Calculated properties

DD-PBE0 predicts that CdAgGaSe₂S in No. 1 has a calculated smallest direct gap of 1.016 eV.
PBEsol predicts that B₃AlSb₃As in No. 38 (1.5 GPa) has a calculated smallest direct gap of 0.491 eV.
HSE06 predicts that InAlAsSb in No. 25 (uniaxially strained by +1.2% along [010]) has a calculated smallest direct gap of 0.692 eV.
PBEsol gives Ga₄AlBAs₆ in No. 156 (with the lattice vectors of Ga₄AlBP₆) a calculated smallest direct gap of 0.204 eV.
r²SCAN gives SnC in P42/mnm (+1% uniaxial strain along [001], other dimensions held) a calculated smallest direct gap of 1.152 eV.
HSE06+D3(BJ) gives In₃GaSe₃S in No. 8 a calculated smallest direct gap of 1.352 eV, a direction-averaged hole mass mh (harmonic mean) of 0.272 m₀, a GH of 19.55 GPa, a Young's modulus E in the Hill approximation of 49.25 GPa and a ν (Hill average) of 0.260.
GW (G0W0@PBE) gives zinc-blende AlAs in F-43m a calculated smallest direct gap of 2.954 eV. As measured, it has a smallest direct gap of 3.14 eV (zincblende, 300 K, transmission).
MS-PBEl gives Be2CdS2Se in Cmc21 a calculated smallest direct gap of 3.102 eV.
r2SCANh predicts that barium metatantalate in No. 123 has a calculated smallest direct gap of 3.845 eV. As measured, BaTa2O6 (tetragonal, P4/mbm) has a band gap of 3.8 eV.
evGW0@r2SCAN gives RbBiS₂ in No. 160 a calculated smallest direct gap of 2.674 eV.
HSE06 predicts that zinc blende ZnSe (uniaxially strained by +0.75% along [110]) has a calculated smallest direct gap of 2.391 eV. Experimentally, unstrained ZnSe (F-43m) has a band gap of 2.71 eV (direct).
DD-RSH-CAM predicts that Rb₃K₃OSe₂ in No. 42 (with the lattice vectors of Rb₃K₃OTe₂) has a calculated smallest direct gap of 2.755 eV.
HSE06 gives LiNbRhIn in No. 216 a calculated smallest direct gap of 1.455 eV.
HSE06 predicts that Zn₄PbGeO₈ in No. 216 has a calculated smallest direct gap of 1.940 eV.
HSE06 predicts that NaLiCdO2 in C2/m has a calculated smallest direct gap of 2.446 eV.
sX-LDA gives AgCd2InSe4 in I-42m a calculated smallest direct gap of 1.122 eV.